- Nb2F5 [Im-3m]: DFT-r2SCAN computed band gap 0.32 eV
- Cu2Zn0.5Mg0.5SiSe4 [Pmn21], disordered solid solution: DFT-HSE06 computed band gap 1.84 eV
- MgSi0.625Ge0.375N2 [Pna21], disordered solid solution: DFT-HSE06 computed band gap 5.03 eV
- HfTe [P4/nmm]: r2SCAN+rVV10 computed band gap 0.00 eV
- Sn0.119Ge0.881O2 [P42/mnm], random alloy: DFT-HSE06 computed band gap 3.51 eV
- SiSSe [Ibam], disordered solid solution: DFT-HSE06 computed band gap 3.13 eV
- As2Te2.222Se0.778 [C2/m], disordered solid solution: DFT-HSE06 computed band gap 0.79 eV
- Ga1.875Y0.125Se3 [Cc], disordered solid solution: DFT-HSE06 computed band gap 2.16 eV
- In0.369Al0.631P [F-43m], disordered solid solution: DFT-HSE06 computed band gap 2.30 eV
- MgCuAs [P4/nmm]: DFT-r2SCAN computed band gap 0.12 eV
- B0.625Al0.375N [P63/mmc], disordered solid solution: DFT-HSE06 (remark: The cell didn't keep the structure that is given, since its atoms lie 0.38 Å (rms) from their sites, so its values are those of a distorted form) computed band gap 4.41 eV
- La0.35Y0.65NbO4 [C2/c], disordered solid solution: DFT-HSE06 computed band gap 5.26 eV